1. Mn3FeAl4 [P4/mmm]: DFT-r2SCAN mean energy of a set of vacancies 1.23 eV
2. HgZn3Te4 [No. 215]: r²SCAN+rVV10 density 6.33 g/cm³, energy above competing phases 9 meV/atom, cohesive energy 2.39 eV/atom
3. ZnBeGe2N4 [I-4], Pt on Ge's site: r²SCAN, against HSE06's band edges defect's donor level, below the conduction-band bottom 2.42 eV, defect's acceptor level, above the valence-band top 2.62 eV, defect's deepest level, from the nearer band edge 1.40 eV
4. MnCo3Ge2 [No. 164]: DFT-r2SCAN largest atomic moment 3.29 μB, magnetisation 1.01 T, size of the spin polarisation at Fermi level 57 %, lead of parallel spins over the best other order 57 meV per magnetic atom
5. pyrochlore yttrium hafnate: DD-RSH-CAM with spin-orbit coupling calculated band gap 5.98 eV
6. Li2HgSiSe4 [No. 121], face: (0 0 1): DFT-r2SCAN (remark: with most of the surface rearranged) share of the equilibrium shape on {001} 1.9 %
7. Sr2GaSbO6 [No. 87]: DFT-r2SCAN volume 12.2 Å³/atom
8. K2LiGaAs2 [No. 72]: r²SCAN+rVV10 calculated least direct gap 1.53 eV
9. Ta6CN2 [P-31m], (0001) surface: DFT-r2SCAN work function 4.80 eV
10. Zr2Ni6Cu [No. 12], (13-1) slab, no spin: DFT-r2SCAN surface energy 2.35 J/m2
11. PbOs2O6 [No. 162]: r²SCAN, for its lowest face surface energy 0.40 J/m², ionisation energy of the face 4.56 eV
12. La16Mo7TeO48 [No. 8]: DFT-HSE06 calculated band gap 4.52 eV
13. TiRh2Cu [No. 123]: r²SCAN+rVV10 volume 13.3 Å³/atom
14. LiHg2AlSe4 [I-4], neutral Hg vacancy: r²SCAN+rVV10 change of the net moment by a vacancy 0.00 μB
15. CaCu2Sn2 [No. 12], (310) slab: DFT-r2SCAN surface energy 0.70 J/m2
16. SrLaNi8B2 [No. 191], Zn in an interstitial position: DFT-r2SCAN (remark: with one Ni atom pushed out of its site) voltage for one added Zn atom -0.41 V, volume that one added Zn atom takes up 18.5 Å³